Calculated properties

formula; symmetry; system; theory; result
Hf2ZrC2N; P-3m1; (11-20) surface, 6.5 Å film; DFT-r2SCAN; N(E) within ~0.2 eV of E_F 0.434 states/eV per atom
tetragonal LaRhC₂; P4₁, no. 76; Pd-on-Rh substitution, 1 in every 8 substituted; DFT-r2SCAN; substitutional energy 0.58 eV
monoclinic ordered AlP₀.₈Sb₀.₂(010) slab; Cm, no. 8; slab thickness = 4.0 Å; HSE12s; calculated E_g 2.68 eV
cubic Sc₆Al₂O(111) slab; Fm3̄m, no. 225; slab thickness = 5.1 Å; DFT-HSE06; N(E) within ~0.2 eV of E_F 1.013 states/eV per atom
Au₂Al; -; (001) slab, ca. 11 Å thick, outermost gold exchanged for silver; DFT-PBEsol; work function 4.09 eV
tetragonal WRhNi₆; I4/mmm, no. 139; -; HISS; total magnetic moment per atom 0.61 μ_B/atom
Ba2Se3; P-1; (010) surface, 14.7 Å film; r2SCAN+SOC; E_vac − E_VBM 3.65 eV
Ir2NiO6; P42/mnm; (001) surface, 13.9 Å film; SevenNet-l3i5 (machine-learned potential); γ_surf 1.56 J m⁻²